DFT results

HSE06 ΔSCF on r²SCAN geometries run on ZnO, S_O–S_O complex, charge +2, atom: Zn with 2 O at 1.85 to 1.86 Å, 2 S at 2.38 Å and 1 Zn at 2.64 Å, 2.4 Å from the defect (remark: such values missed their lab check, which had only other elements) finished: core-level Zn 2p binding-energy shift (relative to the perfect crystal) = 1.99 eV
r2SCAN run on glassy InGaZnO4, O atom (bonded to 2 In and 1 Ga; 3.92 Å from the defect) at an O vacancy holding two H (charge 0; as two H on metals; the missing O was bonded to 3 In and 1 Zn; nearest metals In at 1.8 Å, Zn at 2.0 Å, In at 2.2 Å, In at 2.6 Å and Ga at 3.5 Å) (remark: not checked against measurements; a learned potential made the glass; includes a lasting rearrangement of the glass; with the core hole its sign may differ) finished: initial-state O 1s binding-energy shift (relative to its element's mean in the defect-free film) = -0.20 eV, initial-state O 1s binding-energy shift (relative to the same atom without the defect) = 0.14 eV
r²SCAN-D4//PBE0-D3(BJ) run on the gas-phase reaction Se(OtBu)2 → Se(OH)(OtBu) + Me2C=CH2 (remark: not checked against measurements) finished: activation enthalpy at 298 K (one step) = 182.1 kJ/mol
transition-state theory on HSE06-D3(BJ)//r²SCAN+rVV10 run on α-quartz SiO2(10-10) with 7.6 vicinal silanols per nm², etch step (*O)3Si(OH) + HF(g) + NH3(g) → (*O)2SiF(OH) + *OH + NH3(g) (HF breaking the Si-O back bond, with NH3 as the proton's relay), 1.31 nm² supercell (remark: r2SCAN+rVV10 missed its lab check on barriers; the products lie above the transition state) finished: log10 of the rate constant of crossing the barrier in s⁻¹ (from the adsorbed state, 25 °C) = -14.6, log10 of the rate constant of crossing the barrier in s⁻¹ (from the adsorbed state, 250 °C) = -3.2, log10 of the rate constant of crossing the barrier in s⁻¹ (from the adsorbed state, 600 °C) = 2.9
r2SCAN run on zinc-blende AlAs in F-43m, O on As's site next to interstitial H, charge 0, Cs symmetry, local vibrational mode: the 7th highest of 10 found about its light atoms, in a phonon gap (remark: its lab check passed, but had no case like this; further local modes may be missing) finished: harmonic wavenumber = 261 cm-1, harmonic wavenumber (D in place of the defect's H) = 258 cm-1, harmonic wavenumber (¹⁸O in place of ¹⁶O at the defect's O) = 256 cm-1
PBE0-D3(BJ) run on the gas-phase reaction Ru(MeCp)(dmpd) + H2 → Ru(dmpd)H + MeCpH, dmpd: 2,4-dimethylpentadienyl (remark: not checked against measurements) finished: reaction enthalpy at 298 K = 287.1 kJ/mol, reaction entropy at 298 K and 1 bar = 79 J/(mol K)
optB88-vdW//r²SCAN+rVV10 run on bare Mo(110), MoO2Cl2 adsorbed on a full inhibitor layer of (diethylamino)trimethylsilane (bound by SiMe3(NEt2) → C4H10N* + SiC3H9*; 1.3 per nm²), less one molecule per cell,, 1.54 nm² cell (remark: not checked against measurements) finished: molecular adsorption energy (negative if bound) = -4.31 eV
r²SCAN+rVV10 run on Al on Sn's site in free-standing monolayer 1T-SnSe2 (remark: such values missed their lab check) finished: transition level above valence band (+2/+1) = -0.34 eV, transition level below conduction band (+2/+1) = 1.45 eV, transition level relative to the vacuum level (+2/+1) = -6.68 eV, transition level above valence band (+1/-1) = 0.36 eV, transition level below conduction band (+1/-1) = 0.75 eV, transition level relative to the vacuum level (+1/-1) = -5.98 eV
r²SCAN+rVV10//PBE0-D3(BJ) run on gas-phase reaction TaF5 → TaF4 + F finished: reaction enthalpy at 298 K = 587.8 kJ/mol
r2SCAN run on Mn at the symmetric [1-210] tilt grain boundary with (10-12) boundary plane in hcp Ru, solute on the Ru site 1.3 Å away from the interface plane, boundary area of 0.69 nm² per solute atom (remark: this method missed its lab check) finished: segregation energy from a substitutional site in bulk Ru (negative if bound) = -0.19 eV
optB88-vdW//r²SCAN+rVV10 run on TiN (100), bare, RuO4 adsorbed on a full inhibitor layer of ethanethiol (bound by EtSH → C2H5S* + ½ H2; 5.0 per nm²), less one molecule per cell,, 1.78 nm² surface unit cell (remark: not checked against measurements) finished: molecular adsorption energy (negative if bound) = -6.02 eV
RPBE//rev-vdW-DF2 run on Al(C2H5)2F* → Al(C2H5)F* + C2H5* on Al/Co-terminated CoAl(110) (remark: this method puts whole depositions too far uphill) finished: reaction energy (each species adsorbed separately) = -0.39 eV